Calculations on rock salt PbTe (Fm-3m) with HSE06 yield a calculated smallest direct gap of 1.085 eV. When PbTe (Fm-3m) is measured, the smallest direct gap is 0.32 eV (rocksalt, 300 K, direct). With WC, we obtain for the (100) surface of LiCuO2 (C2/m) (t_film = 7.5 Å) (remark: doubtful: the gap is so narrow that the bands may be crossed or inverted) a calculated smallest direct gap of 0.431 eV. With PBE, we obtain for the (100) surface of BaZnPF (P4/nmm) (t_film = 6.3 Å) a calculated smallest direct gap of 0.944 eV. With HSE06@PBE, we obtain for In2GaP2As (Imm2) a calculated smallest direct gap of 1.273 eV.